First-principles data

Compound; Space group; System; Functional; Result
Pd₃AuSn(001); C2/c, no. 15; d_slab = 6.9 Å; r²SCAN; density of states within about 0.2 eV of the Fermi energy 0.460 states/eV per atom
Ca₄MgSe₅; R3̄m, no. 166; neutral selenium interstitial (Seᵢ), 40-atom supercell, referenced to the pure elements; PET-OMAD-S (machine-learned potential); E_f 1.85 eV
W₂MoTe₆; P3m1, no. 156; neutral antisite molybdenum on the tungsten sublattice (Mo_W) (site 1 of 2), 36-atom supercell; HSE; "calculated largest gap near EF 1.238 eV; calculated HOMO-LUMO gap 1.238 eV"
MgLuAlO₄(112̄0); R3m, no. 160; d_slab = 8.4 Å; GGA-PBEsol; conduction band minimum below the vacuum level 2.14 eV